DFT results

* clean TiN(100), full inhibitor layer of benzotriazole (bound by benzotriazole → C6H4N3* + ½ H2), 1.78 nm² supercell, coverage of 5.0 molecules/nm²: rev-vdW-DF2//r2SCAN+rVV10 (remark: r2SCAN+rVV10 missed its lab check on layers' densities and losses; its electronic state is in doubt) total reaction energy of the layer divided by its number of molecules -1.74 eV, re-adsorption reaction energy of the least strongly bound molecule -0.88 eV
* a-Al2O3 with a surface OH coverage of 7.2 per nm², full inhibitor layer of chlorotrimethylsilane (bound by SiMe3Cl + H* → SiC3H9* + HCl), 1.11 nm² supercell, coverage of 2.7 molecules/nm²: r2SCAN+rVV10 (remark: this method missed its lab check on layers' densities and losses; one patch of a glass that a learned potential made; the slab has a lower form) total reaction energy of the layer divided by its number of molecules -0.36 eV, re-adsorption reaction energy of the least strongly bound molecule -0.30 eV
* clean copper (111) surface, full inhibitor layer of butylamine (bound by BuNH2 → C4H10N* + ½ H2), 1.48 nm² supercell, coverage of 6.1 molecules/nm²: rev-vdW-DF2//r2SCAN+rVV10 (remark: r2SCAN+rVV10 missed its lab check on layers' densities and losses; the full layer is unfavourable at 200 °C and 100 Pa) total reaction energy of the layer divided by its number of molecules -0.13 eV, re-adsorption reaction energy of the least strongly bound molecule -0.32 eV
* clean ruthenium (0001) surface, full inhibitor layer of p-toluidine (bound by toluidine → C7H8N* + ½ H2), 1.57 nm² supercell, coverage of 1.9 molecules/nm²: optB88-vdW//r2SCAN+rVV10 (remark: r2SCAN+rVV10 missed its lab check on layers' densities and losses) total reaction energy of the layer divided by its number of molecules -2.26 eV, re-adsorption reaction energy of the least strongly bound molecule -2.18 eV
* non-crystalline Si3N4 with 4.3 surface NH2 and 4.3 surface NH per square nanometer, full inhibitor layer of trichloro(propyl)silane (bound by Si(nPr)Cl3 + H* → SiC3H7Cl2* + HCl), 1.16 nm² supercell, coverage of 2.6 molecules/nm²: optB88-vdW//r2SCAN+rVV10 (remark: r2SCAN+rVV10 missed its lab check on layers' densities and losses; one patch of a glass that a learned potential made; sensitive to the site; the slab has a lower form) total reaction energy of the layer divided by its number of molecules -0.41 eV, re-adsorption reaction energy of the least strongly bound molecule -0.25 eV
* a-SiO2 with a surface OH coverage of 4.1 per nm², full inhibitor layer of hexafluoroacetylacetone (enol) (bound by Hhfac + OH* → C5HO2F6* + H2O), 1.45 nm² supercell, coverage of 2.8 molecules/nm²: ωB97M-V//r2SCAN+rVV10 (remark: r2SCAN+rVV10 missed its lab check on layers' densities and losses; one patch of a glass that a learned potential made; the full layer is unfavourable at 200 °C and 100 Pa; the slab has a lower form; this layer may not form) total reaction energy of the layer divided by its number of molecules 0.10 eV, re-adsorption reaction energy of the least strongly bound molecule 0.32 eV
* amorphous TiO2 with 4.1 OH per nm², full inhibitor layer of butanethiol (bound by BuSH + OH* → C4H9S* + H2O), 1.46 nm² cell, 2.7 molecules per nm²: rev-vdW-DF2//r2SCAN+rVV10 (remark: r2SCAN+rVV10 missed its lab check on layers' densities and losses; one patch of a glass that a learned potential made; the full layer is unfavourable at 200 °C and 100 Pa) total reaction energy of the layer divided by its number of molecules 0.04 eV, re-adsorption reaction energy of the least strongly bound molecule 0.13 eV
* clean tungsten (110) surface, full inhibitor layer of butanoic acid (bound by nPrCOOH → C4H7O* + O* + ½ H2), 1.48 nm² supercell, coverage of 4.0 molecules/nm²: r2SCAN+rVV10 (remark: this method missed its lab check on layers' densities and losses; the first product reacted further) total reaction energy of the layer divided by its number of molecules -3.74 eV, re-adsorption reaction energy of the least strongly bound molecule -2.87 eV